Computed values

Crystal	Case	Functional	Remark	Result
the reaction CH2OH* → CHOH* + H* on Ru(10-11)	-	RPBE//rev-vdW-DF2	not checked against measurements	ΔE of reaction with adsorbates at infinite separation -0.31 eV
atomic N on the Si-terminated tetragonal MoSi2(112) surface	1.2 N atoms/nm², most stable site	rev-vdW-DF2	-	largest shift in a host atom's position 0.45 Å; E$_{strain}$(host) 0.32 eV
bare silicon (001) wafer surface, 2×1 reconstructed	reaction P (second layer) + Si (top layer) → P (top layer) + Si (second layer) (direct exchange between the top two layers; the two bonded atoms swap places directly, with no adatom or vacancy to help), 2.36 nm² cell	HSE06-D3(BJ)//r²SCAN+rVV10	not checked against measurements; a bare dimer is flat rather than buckled in some state; its electronic state is in doubt	ΔE$_r$ (product at best site found) -0.73 eV
gaseous Nb(O)H⁻	anion of: hydridooxoniobium	ωB97M-V//ωB97X-D3(BJ)	a ground state's spin is unsure	lowest-energy spin multiplicity 4
gas-phase negative ion formation via e⁻ + CH$_3$CHF → CH$_3$CF⁻ + H	parent molecule: 1-fluoroethyl radical	CCSD(T)//ωB97X-D3(BJ)	not checked against measurements	thermochemical onset at 0 K 3.47 eV
alpha-quartz SiO$_2$	copper at an interstitial site (Cu$_\text{i}$), net spin 0 μB at charge +1 and 1 μB at charge 0	HSE06	one charge is never the lowest (negative U); such values missed their lab check	energy released on relaxing charge state +1 from the equilibrium geometry of charge state 0 to its own 2.89 eV
clean NiSi(010) (Pnma setting, b the shortest axis)	Co atom (bonded to 4 C, and to 2 Si and 2 Ni of the surface) of intact adsorbed CoCp(CO)2, coverage 0.89 per nm²	r²SCAN ΔSCF on r²SCAN+rVV10 geometries	not checked against measurements; the thin slab distorts; the surface is metastable, as it has a lower form; partly dissociated, with a bond stretched by over 18%; a bond of the surface opens; less sure for a transition metal in a compound	core-level Co 2p3/2 binding-energy shift (relative to Co bonded to 7 C in gaseous CoCp(CO)2, after adding the adsorbate-free surface's work function) -2.95 eV; initial-state part of the Co 2p3/2 shift (relative to Co bonded to 7 C in gaseous CoCp(CO)2, after adding the adsorbate-free surface's work function) 0.01 eV; final-state (screening) part of the Co 2p3/2 shift (relative to Co bonded to 7 C in gaseous CoCp(CO)2, after adding the adsorbate-free surface's work function) -2.96 eV
BF$_3$⁻ + NH$_3$ channel of dissociative attachment to BF$_3$(NH$_3$) in the gas phase	-	CCSD(T)//ωB97X-D3(BJ)	not checked against measurements	thermochemical onset at 0 K 1.46 eV
monoclinic HfO$_2$	tantalum on the hafnium site (Ta$_\text{Hf}$), net spin 1 μB at charge 0 and 2 μB at charge -1	r2SCAN	from an extrapolated curve; such values missed their lab check	energy released on relaxing charge state -1 from the equilibrium geometry of charge state 0 to its own 0.61 eV; Huang–Rhys S of the final charge state -1 after a vertical transition at the geometry of charge state 0 12
bare (110) face of NiAl	surface Ni atom (bonded to 6 Al and 4 Ni, and to Ti of the adsorbate; 0.1 Å below the adsorbate-free surface's top heavy atom; one of 2 alike) beside intact adsorbed Ti(NMe2)4, coverage 1.08 per nm²	r²SCAN on r²SCAN+rVV10 geometries	-	ground-state Bader charge of Ni -1.77 e; Bader charge on Ni in the core-hole state, including the charge of the hole -0.98 e
(111) face of silicon with one hydrogen atom chemisorbed on each outermost atom	band of the skeletal bend at Mo bonded to Cl, two O and Si (mixed with the motion of the slab's own bonds; Mo-Cl stretch of Cl bonded to Mo; one mode per cell) at the reacting site after the step Si-H* + MoO2Cl2 → Si-MoO2Cl* + HCl, 1.2 nm² cell	PBEsol	not checked against measurements; the product may have lower forms; less sure, as it couples to atoms that were held	infrared intensity per cell for polarization perpendicular to the surface 0.2 km/mol
gas-phase dissociation Fe(OH)(Me-amd)⁺ → Fe(Me-amd)⁺ + OH	Me-amd: N,N'-dimethylacetamidinato	ωB97M-V//ωB97X-D3(BJ)	not checked against measurements	D(0 K) 3.33 eV
the gas-phase ligand exchange TiI4 + Al(C2H5)3 → Ti(C2H5)I3 + Al(C2H5)2I	-	PBE0-D3(BJ)//ωB97X-D3(BJ)	not checked against measurements	enthalpy change of the reaction at 298 K -22.5 kJ mol⁻¹
c-BP	-	optB88-vdW//rev-vdW-DF2	not checked against measurements	formation enthalpy (from α-boron and black phosphorus) -0.45 eV per atom
elementary step CH$_3$O* + * → CH$_3$* + O* on RuAl(100) with Al termination	-	r²SCAN+rVV10//rev-vdW-DF2	the same calculation in rev-vdW-DF2 missed its lab check	activation energy from the adsorbed reactant 1.79 eV
the gas-phase reaction SeH(tBu) → SeH + tBu	-	PBE0-D3(BJ)	-	R(Se-C_LG) in the reactant, LG = leaving group 1.985 Å; total bond order to the leaving ligand (Wiberg-Mayer analysis) 0.94; relaxed force constant of the bond that breaks 210 N/m; QTAIM charge of the leaving ligand in the reactant 0.00 e; electronic dissociation energy to frozen fragments 291 kJ mol⁻¹